{"formula": "elementary step SiI2CH2CHCH2* → CH2CHCH2* + SiI2* on Si-terminated PtSi(011) (b < a < c setting)", "xc": "rev-vdW-DF2", "remark": "this method missed its lab check; a lower path, on which other bonds change too, may exist", "activation energy (Ea) relative to the adsorbed reactant state [eV]": 1.37}
{"formula": "CH3C(O)2CHC(CH2)O(a) → CH3C(O)2CHC(CH)O(a) + H(a) on the Ru(10-11) facet", "xc": "r²SCAN+rVV10//rev-vdW-DF2", "remark": "the same calculation in rev-vdW-DF2 missed its lab check", "activation energy (Ea) relative to the adsorbed reactant state [eV]": 0.88}
{"formula": "the reaction MoCp2* → Mo(Cp)* + (Cp)* on Mo(111)", "xc": "RPBE//rev-vdW-DF2", "activation energy (Ea) relative to the adsorbed reactant state [eV]": 0.59}
{"formula": "Al(CH3)3Cl(a) → Al(CH3)3(a) + Cl(a) on NiAl(110)-Al/Ni", "xc": "r²SCAN+rVV10//rev-vdW-DF2", "remark": "the same calculation in rev-vdW-DF2 missed its lab check; only an estimate, as no saddle converged", "activation energy (Ea) relative to the adsorbed reactant state [eV]": 0.27}
{"formula": "the reaction SiBr2Cl* → SiBr2* + Cl* on Si-terminated NbSi2(10-12)", "xc": "r²SCAN+rVV10//rev-vdW-DF2", "remark": "the same calculation in rev-vdW-DF2 missed its lab check", "activation energy (Ea) relative to the adsorbed reactant state [eV]": 0.23}
{"formula": "reaction Ir(EtCp)(chd)* → Ir(EtCp)* + chd* on Ir(211) precovered with 1.6 (EtCp) per nm²", "case": "1.82 nm² cell, chd: 1,3-cyclohexadiene", "xc": "RPBE//rev-vdW-DF2", "remark": "the reactant is unbound in this method, so this means little", "activation energy (Ea) relative to the adsorbed reactant state [eV]": 0.49}
{"formula": "CCHCHCHCO(a) → CCHCHCHC(a) + O(a) on the Rh(111) facet", "xc": "rev-vdW-DF2", "remark": "this method missed its lab check", "activation energy (Ea) relative to the adsorbed reactant state [eV]": 1.38}
{"formula": "MoSi2(112) surface reaction cyclo[CH(SiH2)CHCHCHCH]* → cyclo[CH(SiH)CHCHCHCH]* + H* (tetragonal crystal structure, silicon termination)", "xc": "RPBE//rev-vdW-DF2", "remark": "the surface itself rearranges; the saddle has no imaginary mode on a rigid slab", "activation energy (Ea) relative to the adsorbed reactant state [eV]": 0.38}
{"formula": "the reaction NHNH* → NHN* + H* on N-terminated ε-TaN(10-11)", "xc": "r²SCAN+rVV10//rev-vdW-DF2", "remark": "the same calculation in rev-vdW-DF2 missed its lab check", "activation energy (Ea) relative to the adsorbed reactant state [eV]": 1.36, "transition-state energy referenced to the vapor-phase reactant [eV]": -3.57}